Crystal; System; Method; Remark; Result
N on O's site with added F near the interface of amorphous SiO2 on amorphous InGaZnO4 (model 2); 3.5 Å into the amorphous InGaZnO4 from interface 1; DFT (r2SCAN); "one site in one model; a metastable level in HSE06; the glass itself may hold the carrier; includes a wider rearrangement of the stack; an unsure charge correction; the same calculation in HSE06 missed its lab check"; (+2/+1) charge transition level above the VBM of amorphous InGaZnO₄ 1.02 eV
near-interfacial V_O defect containing 2 added H atoms, a-Al₂O₃ on a-InGaZnO₄; within non-crystalline InGaZnO₄, 2.4 Å from interface no. 1; TASK; "one site in one model; the passivant doesn't stay bonded at the defect; a nearby site is lower; a lower state of another sort isn't counted; includes a wider rearrangement of the stack; the same calculation in HSE06 missed its lab check"; (+4/+2) charge transition level above the VBM of amorphous InGaZnO₄ 1.02 eV